formula & case & functional & remark & result \\
\hline
reaction Ru(C6H6)(chd)* → Ru(cyclo[CH2CHCHCHCHCH])(C6H6)* + H* on Al-terminated RuAl(100) precovered with 22.3 Ru per nm² & 1.61 nm² cell, chd: 1,3-cyclohexadiene & rev-vdW-DF2 & the barrier may be far too high, as the path may not begin at the reactant's lowest pose; the saddle has no imaginary mode on a rigid slab; the program warned about an electronic state; the search may have missed a lower arrangement of the layer; DFT didn't follow the whole path & C-H bond length in the transition state (breaking bond) 1.11 Å; net Bader charge on the adsorbate in the activated complex -0.69 e; zero-point energy correction to the forward activation energy 0.01 eV \\
bare Nb(110) facet & reaction N2H4 → NHNH2* + H* (dissociative adsorption), in-plane supercell area 1.23 nm² & r2SCAN+rVV10 & - & Bader net atomic charge on the reacting N atom, transition state -0.84 e; Bader net atomic charge on the reacting H atom, transition state 0.02 e \\